According to r²SCAN+U, lithium manganese oxide (Li3MnO4) in Pmn21, no. 31 has a root mean square displacement (RMSD) of Li along the crystallographic a axis at 298 K of 0.108 Å, an RMS atomic displacement (Li, b axis, 298 K) of 0.109 Å, a root mean square atomic displacement (Li, ∥ c, 298 K) of 0.119 Å, a root mean square displacement (RMSD) of Mn along the crystallographic a axis at 298 K of 0.076 Å, an RMS atomic displacement (Mn, b axis, 298 K) of 0.076 Å and a root mean square atomic displacement (Mn, ∥ c, 298 K) of 0.083 Å.
At the r2SCAN meta-GGA level, beta-ZnC2O4 shows a root mean square displacement (RMSD) of Zn along the crystallographic a axis at 298 K of 0.073 Å, an RMS atomic displacement (Zn, b axis, 298 K) of 0.136 Å, a root mean square atomic displacement (Zn, ∥ c, 298 K) of 0.140 Å, a root mean square displacement (RMSD) of C along the crystallographic a axis at 298 K of 0.072 Å, an RMS atomic displacement (C, b axis, 298 K) of 0.094 Å and a root mean square atomic displacement (C, ∥ c, 298 K) of 0.092 Å.
At the r²SCAN+U level, NiVF6 in P-1 shows a root mean square displacement (RMSD) of Ni along the crystallographic a axis at 298 K of 0.084 Å, an RMS atomic displacement (Ni, b axis, 298 K) of 0.086 Å, a root mean square atomic displacement (Ni, ∥ c, 298 K) of 0.082 Å, a root mean square displacement (RMSD) of V along the crystallographic a axis at 298 K of 0.078 Å, an RMS atomic displacement (V, b axis, 298 K) of 0.080 Å and a root mean square atomic displacement (V, ∥ c, 298 K) of 0.076 Å.
According to r²SCAN+U, strontium cobalt ruthenium oxide (Sr6CoRu2O12) in C2/m, no. 12 has a root mean square displacement (RMSD) of Ru along the crystallographic a axis at 298 K of 0.053 Å, an RMS atomic displacement (Ru, b axis, 298 K) of 0.053 Å, a root mean square atomic displacement (Ru, ∥ c, 298 K) of 0.059 Å, a root mean square displacement (RMSD) of O along the crystallographic a axis at 298 K of 0.095 Å, an RMS atomic displacement (O, b axis, 298 K) of 0.097 Å and a root mean square atomic displacement (O, ∥ c, 298 K) of 0.090 Å.